## MoO2(ads) on Mo(321)
rev-vdW-DF2 results
ZPE change on adsorption: 0.04 eV
net Bader charge of the adsorbate: -1.56 e
work-function difference between the surface with and without the adsorbate, one adsorbate per 1.11 nm²: 0.03 eV
largest harmonic frequency of the adsorbed species: 538 cm⁻¹

## CH3N(CH3)CH2C(CH3)O adsorbed on Ni/Si-terminated NiSi(010) (axes b < a < c)
rev-vdW-DF2 results
ZPE change on adsorption: 0.09 eV
net Bader charge of the adsorbate: -1.31 e
work-function difference between the surface with and without the adsorbate, one adsorbate per 1.16 nm²: -0.97 eV
largest harmonic frequency of the adsorbed species: 3057 cm⁻¹

## N2O(ads) on Cu(111)
rev-vdW-DF2 results
ZPE change on adsorption: 0.01 eV
net Bader charge of the adsorbate: -0.04 e
work-function difference between the surface with and without the adsorbate, one adsorbate per 0.9 nm²: -0.09 eV
largest harmonic frequency of the adsorbed species: 2251 cm⁻¹

## CH2CH2CH2CHCH ring adsorbed on W(110)
rev-vdW-DF2 results
ZPE change on adsorption: -0.07 eV
net Bader charge of the adsorbate: -0.84 e
work-function difference between the surface with and without the adsorbate, one adsorbate per 1.14 nm²: -0.72 eV
largest harmonic frequency of the adsorbed species: 2999 cm⁻¹

## SiHBr3* on Si-terminated Mo3Si(110)
rev-vdW-DF2 results
remark: some starts fell apart, so it may be short-lived
ZPE change on adsorption: 0.01 eV
net Bader charge of the adsorbate: -0.01 e
work-function difference between the surface with and without the adsorbate, one adsorbate per 1.35 nm²: -0.47 eV
largest harmonic frequency of the adsorbed species: 2197 cm⁻¹

## SiBr3CH3 adsorbate on a Si/Ti-terminated (131) slab of C54-type TiSi2 (bulk axes a < b < c)
rev-vdW-DF2 results
ZPE change on adsorption: 0 eV
net Bader charge of the adsorbate: -0.11 e
work-function difference between the surface with and without the adsorbate, one adsorbate per 1.11 nm²: -0.59 eV
largest harmonic frequency of the adsorbed species: 3033 cm⁻¹

## BH3(ads) on Ru(10-11)
rev-vdW-DF2 results
ZPE change on adsorption: 0.03 eV
net Bader charge of the adsorbate: -0.29 e
work-function difference between the surface with and without the adsorbate, one adsorbate per 0.93 nm²: -0.11 eV
largest harmonic frequency of the adsorbed species: 2003 cm⁻¹

## CHF3(ads) on Rh(111)
rev-vdW-DF2 results
ZPE change on adsorption: 0.01 eV
net Bader charge of the adsorbate: -0.05 e
work-function difference between the surface with and without the adsorbate, one adsorbate per 1.01 nm²: 0.21 eV
largest harmonic frequency of the adsorbed species: 2969 cm⁻¹

## SiF4 adsorbed on Mo/Si-terminated tetragonal MoSi2(110)
rev-vdW-DF2 results
ZPE change on adsorption: 0.01 eV
net Bader charge of the adsorbate: -0.07 e
work-function difference between the surface with and without the adsorbate, one adsorbate per 1.25 nm²: -0.13 eV
largest harmonic frequency of the adsorbed species: 986 cm⁻¹

## AlHCl2* on Al-terminated Al3Ti(110)
rev-vdW-DF2 results
ZPE change on adsorption: 0.03 eV
net Bader charge of the adsorbate: -1.28 e
work-function difference between the surface with and without the adsorbate, one adsorbate per 1.4 nm²: 0.31 eV
largest harmonic frequency of the adsorbed species: 1290 cm⁻¹

## Al(N(CH3)2)2F adsorbed on Al/Co-terminated CoAl(110)
rev-vdW-DF2 results
ZPE change on adsorption: 0.04 eV
net Bader charge of the adsorbate: -0.32 e
work-function difference between the surface with and without the adsorbate, one adsorbate per 0.91 nm²: -0.55 eV
largest harmonic frequency of the adsorbed species: 2994 cm⁻¹

## PH3* on Si-terminated CoSi2(111)
rev-vdW-DF2 results
ZPE change on adsorption: 0.11 eV
net Bader charge of the adsorbate: 0.11 e
work-function difference between the surface with and without the adsorbate, one adsorbate per 1.12 nm²: -0.53 eV
largest harmonic frequency of the adsorbed species: 2293 cm⁻¹

## SiCl3I adsorbed on CsCl-type RuSi(110) with Ru/Si termination
rev-vdW-DF2 results
ZPE change on adsorption: 0.01 eV
net Bader charge of the adsorbate: 0.05 e
work-function difference between the surface with and without the adsorbate, one adsorbate per 0.97 nm²: -0.67 eV
largest harmonic frequency of the adsorbed species: 581 cm⁻¹

## Ni(EtCp)2 adsorbed on Ni-terminated δ-Ni2Si(100) (axes b < a < c)
rev-vdW-DF2 results
ZPE change on adsorption: 0 eV
net Bader charge of the adsorbate: 0.01 e
work-function difference between the surface with and without the adsorbate, one adsorbate per 1.57 nm²: -0.90 eV
largest harmonic frequency of the adsorbed species: 3150 cm⁻¹

## N2O(ads) on Pt(111)
rev-vdW-DF2 results
ZPE change on adsorption: 0.01 eV
net Bader charge of the adsorbate: -0.01 e
work-function difference between the surface with and without the adsorbate, one adsorbate per 1.29 nm²: -0.32 eV
largest harmonic frequency of the adsorbed species: 2246 cm⁻¹

## AlH(CH3)Cl adsorbed on the Al/Sc termination of Al3Sc(111)
rev-vdW-DF2 results
remark: some starts fell apart, so it may be short-lived
ZPE change on adsorption: 0.03 eV
work-function difference between the surface with and without the adsorbate, one adsorbate per 1.16 nm²: 0.03 eV
largest harmonic frequency of the adsorbed species: 3018 cm⁻¹